formula & space group & case & functional & remark & result \\
\hline
zincblende SiGe & No. 216 & Si-site Co, substituted fraction x = 1/16 & DFT-PBE & - & theoretical E_gap (HOMO-LUMO) 0.000 eV \\
SnSi₅Ge₆ & No. 156 & Sn-site In, substituted fraction x = 1/4 & DFT-PBEsol & doubtful: the moment doesn't fit the electron count, so bands are partly filled on this k-mesh & theoretical E_gap (HOMO-LUMO) 0.000 eV \\
MgZn2O3 & R3 & Cu substituting for Zn (site 2 of 2), 1 in 8 & HSEsol & - & theoretical E_gap (HOMO-LUMO) 2.787 eV; net magnetic moment of the simulation cell (spin only) 1 Bohr magnetons; maximum local spin moment 0.776 Bohr magnetons \\
Sr₂PdO₃ & No. 71 & O-site F (next to 1 Pd), substituted fraction x = 1/15 & DFT (LDA) & - & theoretical E_gap (HOMO-LUMO) 0.000 eV \\
Se & No. 152 & Sb on a lattice site, doped with 11.1% antimony & revPBE+D3 & - & theoretical E_gap (HOMO-LUMO) 0.000 eV \\
CdAs₂ & No. 98 & Cd-site In, substituted fraction x = 1/8 & PBE+D3(BJ) & - & theoretical E_gap (HOMO-LUMO) 0.000 eV \\
CrSiTe₃ & No. 148 & neutral C in an interstitial position, calculated in a cell of 30 atoms & rev-vdW-DF2 & - & theoretical E_gap (HOMO-LUMO) 0.172 eV \\
As₂Te₃ & No. 12 & As-site O (6-fold site), doped with 25% oxygen & PBEsol+D3(BJ) & - & theoretical E_gap (HOMO-LUMO) 0.000 eV \\
SnSi5 & P3m1 & Sb substituting for Si (site 3 of 5), 1 in 20 & PW91 & - & theoretical E_gap (HOMO-LUMO) 0.000 eV \\
InGa2As3 & Cm & - & optB88-vdW & - & theoretical E_gap (HOMO-LUMO) 0.000 eV \\
In₄Sb₃As & No. 215 & In-site Hg, substituted fraction x = 1/16 & PBE+rVV10L & - & theoretical E_gap (HOMO-LUMO) 0.000 eV \\
In₂Ga₄N₃As₃ & No. 8 & - & optB88-vdW & - & theoretical E_gap (HOMO-LUMO) 0.000 eV \\